Simulation summary

barium silver zirconium telluride (Ba2AgZrTe5) [Cmc2_1, No. 36] was studied in r²SCAN+rVV10, where its formation enthalpy equals -1.25 eV atom⁻¹.
Ga2SiSe [I-42d, No. 122] was studied in DFT (r2SCAN), where its formation enthalpy equals -0.31 eV atom⁻¹.
Ba3(Te2O5)(TeO3)Br2 [Pnma, No. 62] was studied in DFT (r2SCAN), where its formation enthalpy equals -2.04 eV atom⁻¹.
sodium iron rhodium oxide (Na4FeRhO6) [C2, No. 5] was studied in r²SCAN+U, where its formation enthalpy equals -1.57 eV atom⁻¹.